Computed values

SiO₂/Si(001) interface with a nearby oxygen vacancy (3.1 Å deep in the a-SiO₂ layer measured from interface 2, bonded to 2 Si) was studied in DFT-HSE06 (remark: one site in one model; the carrier is trapped on other atoms nearby; its rebonding leaves an atom further out short of a bond; the defect moves or rebonds away from this site), where its shortest Si-Si distance across the vacancy in charge state +1 equals 3.39 Å and its maximum Hirshfeld spin moment on a single atom (Si), charge state +1 equals 0.56 μB.